DFT results

| crystal | symmetry | case | theory | remark | result |
|---|---|---|---|---|---|
| TiAl6 | C2/m | (100) surface, 14.2 Å film | HSEsol | - | density of electronic states g(E) within roughly 0.2 eV on either side of the Fermi level 0.401 states/eV per atom |
| Zn2Mo3O8 | P6_3mc, #186 | silicon incorporated on the oxygen sublattice (next to 2 Mo and 1 Zn), 1 in 16 | DFT-r2SCAN | doubtful: the reference from which the result counts may be unsound | substitutional energy 3.93 eV |
| FePd2Ni | P2/m, #10 | neutral nickel on the palladium site (next to 2 Fe, 4 Ni and 6 Pd), 32-atom cell | r2SCAN+rVV10 | - | density of electronic states g(E) within roughly 0.4 eV on either side of the Fermi level 0.795 states/eV per atom; spin polarisation near the Fermi level -61.95 %; total spin moment ms of the cell 36.69 μ_B; max. atomic spin moment ms 3.285 μ_B |
| Nb3Mo2Ru | Cmmm | (010) surface, 6.7 Å film | DFT-HSE06 | - | calculated bandgap energy 0.00 eV |
| UCu2Si2 | I4/mmm, #139 | (100) surface, 3.9 Å film | DFT-PBEsol | - | net spin moment 0.56 μB/atom |
| Y2Zr2N3 | C2/m | (001) surface, 16.6 Å film | DFT-r2SCAN | - | calculated bandgap energy 0.00 eV |
| AuAg4Zn4 | I4/mmm, #139 | (110) surface, 6.2 Å film | DFT-PBEsol | doubtful | vacuum work function 4.43 eV |
| CdAl4P4Se | R3m, #160 | neutral aluminum vacancy defect (site 4 of 4), 40-atom cell | DFT-PBEsol | - | calculated maximum bandgap in the neighbourhood of the Fermi energy 0.695 eV; calculated energy of the lowest unoccupied state relative to the highest occupied state 0.000 eV |
| Sc2ZnGa | Fm-3m, #225 | (110) surface, 4.7 Å film | N12 | doubtful: it includes the strain energy of another functional's geometry | surface energy 1.52 J/m^2 |
| Mg5Sc3 | Cmmm | Nb substituting for Sc (14-fold site), 1 in 12 | optPBE-vdW | doubtful: it includes the strain energy of another functional's geometry | substitutional energy 1.18 eV |
| RaTe | Fm-3m, #225 | (001) surface, 10.7 Å film | LAK | - | calculated smallest direct gap 2.294 eV |
| Ni3Cu2Ga | Cmmm | (100) surface, 7.3 Å film | DFT-PBEsol | - | surface energy 2.14 J/m^2 |
| Pb4SnS3Se2 | Cm, #8 | - | r2SCAN+rVV10 | doubtful | me* 0.22 m₀ |
| Ba3Ge2Te6 | I4/mmm, #139 | neutral barium self-interstitial, 33-atom cell | DFT-PBEsol | - | largest atomic shift in the host crystal 0.246 Å |
| Zr4N3 | I4/mmm, #139 | (100) surface, 6.8 Å film | DFT-PBEsol | - | vacuum work function 2.74 eV |
| Sn2S3Se | C2/m, #12 | freestanding sheet, 2 layers | r2SCAN+D3(BJ) | - | cleavage energy 0.29 J/m^2 |